* amorphous In2O3, In atom (bonded to 5 O; to 6 O without the defect; 3.90 Å from the defect) at interstitial H (charge -1; as a hydroxyl; nearest metals In at 2.6 Å, In at 2.7 Å, In at 2.7 Å, In at 2.8 Å and In at 2.9 Å): DFT-r2SCAN (remark: not checked against measurements; a learned potential made the glass; it may ionize in a larger cell; metals trap two of the electrons, and in HSE06 such forms are almost never as stable as charge +1; includes a lasting rearrangement of the glass; without the cell's charged background, about 0.2 eV higher per unit of positive charge; with the core hole its sign may differ) In 1s BE shift (initial state only) vs. mean In BE of the defect-free film -0.02 eV, change in the atom's initial-state In 1s binding energy on introducing the defect 0.38 eV
* cubic Sc2O3 in Ia-3, vacancy of O next to interstitial H, charge -1, C1 symmetry, local vibrational mode: the highest of 3: DFT-r2SCAN harmonic frequency shift on replacing the defect's hydrogen with deuterium -436.8 1/cm, harmonic H/D frequency ratio with the defect's H replaced by D 1.404
* aqueous cleavage of the Si-Si bond of SiH2(NH2)-SiH3 (a cluster model of silicon-rich nitride) by F⁻, 3 further explicit waters, etchant at 1 mol/L, associative path: r2SCAN-D4/SMD//B3LYP-D4 (remark: this method missed its lab check) Gibbs free energy of the reactant complex relative to the separated reactants at 25 °C 29.0 kJ mol⁻¹, Gibbs free energy change at 25 °C from the separated reactants to transition state 1 (Si-F bond-forming step) 45.6 kJ mol⁻¹, Gibbs free energy of the first intermediate (adduct) relative to the separated reactants at 25 °C 32.5 kJ mol⁻¹, free energy of the hydrogen-transfer transition state TS2 with respect to the isolated reactants at 25 °C 40.3 kJ mol⁻¹, G_rel of intermediate 2 (adduct, 25 °C, reference: reactants at infinite separation) 30.7 kJ mol⁻¹, ΔG(isolated reactants → TS3) at 25 °C with the Si-O bond forming in TS3 61.2 kJ mol⁻¹
* diamond cubic Si in Fd-3m, no. 227, complex of a substitutional Ge impurity and an interstitial Cu atom (Ge_{Si}–Cu_{i}), net spin 0 μB at charge +1 and 1 μB at charge 0: r2SCAN + one-dimensional multiphonon theory with HSE06 coupling (remark: depends on the cell's size; other routes probably dominate; such values missed their lab check badly, and real capture can be far faster) electron-capture cross section of the +1 charge state at 300 K, direct multiphonon process 3.2e-15 cm²
* hexagonal La2O3, complex of Ge substituting for La and the O self-interstitial (Ge_{La}–O_{i}), charge -1, C1 but nearly Cs symmetry: DFT-r2SCAN (remark: the structure may be metastable in r2SCAN; the structure changed as it relaxed) oxygen–germanium bond distance in the defect center 1.742 Å, total spin magnetic moment 0 μB
* the gas-phase reaction Pt(CO)3(CNMe) → Pt(CO)2(CNMe) + CO, CNMe: methyl isocyanide: a collision-limit estimate on ωB97M(2)//PBE0-D3(BJ) (remark: not checked against measurements) upper-bound log10 k(p→∞) at 300 °C, with k in s⁻¹ 12.9
* stibnite Sb2S3, interstitial P atom (P_{i}): r2SCAN+rVV10 with HSE06 band edges (remark: a lower state may be missing) (3+/+) level relative to the valence band maximum 0.96 eV, (3+/+) level's depth below the conduction band minimum 0.86 eV, (+/-) level relative to the valence band maximum 1.05 eV, (+/-) level's depth below the conduction band minimum 0.78 eV
* gaseous NMe2⁺, singlet, rearranged, cation of: dimethylaminyl radical: ωB97X-D3(BJ) shortest C–H distance 1.086 Å, shortest C–N distance 1.270 Å
* breakup of surface-bound HN(CH3)2 into an adsorbed N(CH3)2 fragment and one hydrogen adatom on the scandium/silicon-terminated (010) face of ScSi (c the shortest axis, b the longest): optB88-vdW//rev-vdW-DF2 (remark: not checked against measurements) reaction energy relative to isolated adsorbed species, without coadsorbate interactions -0.47 eV
* the transition state of the gas-phase insertion RhCl3 + GeH2 → Rh(GeH2Cl)Cl2, singlet path, step 2 of 2: ωB97X-D3(BJ) rhodium–chlorine distance for the bond that the reaction cleaves 3.08 Å, rhodium-chlorine bond order from Mayer analysis for the bond that the reaction breaks 0.17, Rh-Ge bond distance (bond that forms during the reaction) 2.30 Å, Rh-Ge MBO (bond formed on reaction) 0.91, Ge-Cl bond distance (bond that forms during the reaction) 2.18 Å, Ge-Cl MBO (bond formed on reaction) 0.92
* Al in Fm-3m, no. 225, randomly distributed substitutional Ag on Al sites, 2.9 per 100 lattice sites, atoms at rest, averaged over directions: LDA + Kubo-Greenwood on PBEsol geometries residual resistivity ρ_0 2.7 μΩ cm, residual electrical resistivity normalized by defect concentration 0.94 μΩ cm per % of sites
* an extra Ta atom in fluorosilicate glass (SiOF) with 7% F, Fermi level at mid-gap: PBEsol on r2SCAN geometries (remark: not checked against measurements; the glass is a bond-switching model; no lower charge was tried) energetically favoured charge state 1 e